tetragonal Ag2BaGe2 (I4/mmm) by DFT-r2SCAN -> formation energy from the elements -0.36 eV atom⁻¹
Mn3Ga2Al2 (C2/m) by DFT-r2SCAN -> formation energy from the elements -0.23 eV atom⁻¹
tetragonal Ru2SrO4 (I41/amd) by DFT-r2SCAN -> formation energy from the elements -1.54 eV atom⁻¹
monoclinic NiCo6Cr3H10 (C2/m) by DFT-r2SCAN -> formation energy from the elements 0.09 eV atom⁻¹
Co2Al2S5 (R3m) by r2SCAN+rVV10 -> formation energy from the elements -0.91 eV atom⁻¹
monoclinic GaMg2PN4 (Pc) by r2SCAN+rVV10 -> formation energy from the elements -1.06 eV atom⁻¹
orthorhombic Zn3Ta4 (Pnma), non-spin-polarized by DFT-r2SCAN -> formation energy from the elements -0.09 eV atom⁻¹
tetragonal In2Ni9Y (P4/mbm) by DFT-r2SCAN -> formation energy from the elements -0.22 eV atom⁻¹
monoclinic Ta3AlN6 (C2/m) by DFT-r2SCAN -> formation energy from the elements -1.27 eV atom⁻¹
trigonal W3Nb6Ca2Na2Te3O36 (P-3m1) by DFT-r2SCAN -> formation energy from the elements -2.28 eV atom⁻¹
triclinic VAg2CaO4 (P-1), non-spin-polarized by r2SCAN+U -> formation energy from the elements -2.01 eV atom⁻¹
cubic ordered In0.75Ga0.25Bi (P-43m) by r2SCAN+rVV10 -> formation energy from the elements -0.02 eV atom⁻¹
hexagonal TcMo2Ba4O12 (P63mc) by r2SCAN+U -> formation energy from the elements -2.64 eV atom⁻¹
Nb3N4 (Pnnm) by DFT-r2SCAN -> formation energy from the elements -1.15 eV atom⁻¹
orthorhombic HfNi2BaO6 (Pmma) by r2SCAN+U -> formation energy from the elements -2.28 eV atom⁻¹
monoclinic Sn3PtO5 (P2/c) by r2SCAN+rVV10 -> formation energy from the elements -1.64 eV atom⁻¹
tetragonal Os2V (I41/amd) by DFT-r2SCAN -> formation energy from the elements -0.13 eV atom⁻¹
rhombohedral ZnCaSiP2Te (R3m) by DFT-r2SCAN -> formation energy from the elements -0.55 eV atom⁻¹
NaZnBi6 (P21/m) by r2SCAN+rVV10 -> formation energy from the elements -0.07 eV atom⁻¹
triclinic NiTl2GeO5 (P1) by r2SCAN+U -> formation energy from the elements -1.27 eV atom⁻¹
orthorhombic CoBi2O5 (Pmc21) by r2SCAN+U+rVV10 -> formation energy from the elements -1.19 eV atom⁻¹
monoclinic ZrCr2ZnSe6 (Cm) by r2SCAN+rVV10 -> formation energy from the elements -1.04 eV atom⁻¹
monoclinic NiCu3O6 (P21) by r2SCAN+U -> formation energy from the elements -0.71 eV atom⁻¹
monoclinic AlPON2 (Cc) by DFT-r2SCAN -> formation energy from the elements -1.62 eV atom⁻¹
orthorhombic ScGe2 (Cmcm), non-spin-polarized by DFT-r2SCAN -> formation energy from the elements -0.57 eV atom⁻¹
rhombohedral Zn2ScGe3 (R-3m) by DFT-r2SCAN -> formation energy from the elements -0.22 eV atom⁻¹
tetragonal PdIr2Ge (P4/mbm) by DFT-r2SCAN -> formation energy from the elements -0.14 eV atom⁻¹
ZrNb2O7 (P21/c) by r2SCAN+rVV10 -> formation energy from the elements -3.17 eV atom⁻¹
cubic TcTlO3 (Pm-3m) by DFT-r2SCAN -> formation energy from the elements -1.28 eV atom⁻¹
monoclinic VAg2LiO4 (P2/c) by DFT-r2SCAN -> formation energy from the elements -1.66 eV atom⁻¹
monoclinic AgGeF3 (P21/c) by DFT-r2SCAN -> formation energy from the elements -1.92 eV atom⁻¹
tetragonal Pt3NbSi (P4/nmm) by DFT-r2SCAN -> formation energy from the elements -0.77 eV atom⁻¹